DFT results

When tricarbonyl(1,3-cyclohexadiene)ruthenium adsorbed on Ru(0001), with a quarter layer of O in hcp hollows (2×2) (not dissociated, surface concentration 0.99E14 cm-2) is calculated with r²SCAN+rVV10 (remark: not checked against measurements), the adsorption energy, defined as E(adsorbate/surface) − E(surface) − E(free adsorbate) is -3.80 eV. We ran HSE06-D3//r²SCAN+rVV10 on BH3 adsorbed on bare α-Al2O3(0001) (coverage 0.73 per nm², intact) (remark: not checked against measurements; counts from the monomer, though the vapour can be largely dimers) and found that its adsorption energy, defined as E(adsorbate/surface) − E(surface) − E(free adsorbate) is -1.99 eV. When MoCl5 adsorbed on Mo(110) precovered with 10.7 NH per nm² (1.12 nm² cell) is calculated with rev-vdW-DF2 (remark: this method missed its lab check on clean surfaces; the layer rearranges into a higher form than its reference, and a lower one may exist; an adsorbed state may be short-lived), the energy of adsorption (negative = exothermic) is -3.02 eV. When CF2 adsorbed on amorphous HfO2 with 6.7 F per nm² (not dissociated, surface concentration 0.84E14 cm-2) is calculated with ωB97M-V//r²SCAN+rVV10 (remark: not checked against measurements; one small patch, and a learned potential made the glass; the surface is metastable, as it has a lower form; at best metastable, as a reacted form is lower in r2SCAN+rVV10; a bond of the surface opens), the adsorption energy, defined as E(adsorbate/surface) − E(surface) − E(free adsorbate) is -1.25 eV. We ran optB88-vdW//rev-vdW-DF2 on the RhH(PF3)4 adsorbate on the Al/Rh-terminated RhAl(110) facet (remark: the same calculation in rev-vdW-DF2 missed its lab check) and found that its energy of adsorption (negative = exothermic) is -0.78 eV and its E_form using solid Rh and HF, PH3 and H2 gases as references is -8.78 eV. When Si2H6 on β-Si3N4(0001) (6.0 F/nm², 6.0 NH/nm²) (not dissociated, surface concentration 0.67E14 cm-2) is calculated with RPBE-D3//r²SCAN+rVV10 (remark: not checked against measurements), the adsorption energy, defined as E(adsorbate/surface) − E(surface) − E(free adsorbate) is -0.34 eV. When SiH3CH3 adsorbed on Si-terminated MnP-type RhSi(011) (axes b < a < c) is calculated with r²SCAN+rVV10//rev-vdW-DF2 (remark: the same calculation in rev-vdW-DF2 missed its lab check), the energy of adsorption (negative = exothermic) is -0.58 eV and the formation energy relative to CH4(g), SiH4(g) and H2(g) is -0.33 eV. We ran HSE06-D3//r²SCAN+rVV10 on TaF5 on the bare (101) surface of anatase TiO2 (not dissociated, surface concentration 0.86E14 cm-2) (remark: not checked against measurements; counts from the monomer, though the vapour can be largely dimers) and found that its adsorption energy, defined as E(adsorbate/surface) − E(surface) − E(free adsorbate) is -2.21 eV. We ran r²SCAN+rVV10 on (3-aminopropyl)triethoxysilane adsorbed on α-cristobalite SiO2(101) with 4.9 single silanols per nm² (not dissociated, surface concentration 0.61E14 cm-2) (remark: this method missed its lab check) and found that its adsorption energy, defined as E(adsorbate/surface) − E(surface) − E(free adsorbate) is -1.61 eV. We ran HSE06-D3//r²SCAN+rVV10 on aniline adsorbed on Si(111), with one H on each top Si atom (not dissociated, surface concentration 0.87E14 cm-2) (remark: not checked against measurements) and found that its adsorption energy, defined as E(adsorbate/surface) − E(surface) − E(free adsorbate) is -0.52 eV. When BH3 adsorbed on Ir(111) with an F precoverage of 13.6 nm⁻² (simulation cell of 1.03 nm² in the surface plane) is calculated with r²SCAN+rVV10//rev-vdW-DF2 (remark: the same calculation in rev-vdW-DF2 missed its lab check on clean surfaces), the energy of adsorption (negative = exothermic) is -0.21 eV. When CH2 on clean TiN(100) (not dissociated, surface concentration 0.86E14 cm-2) is calculated with vdW-DF2 (remark: the same calculation in r2SCAN+rVV10 missed its lab check), the adsorption energy, defined as E(adsorbate/surface) − E(surface) − E(free adsorbate) is -2.76 eV.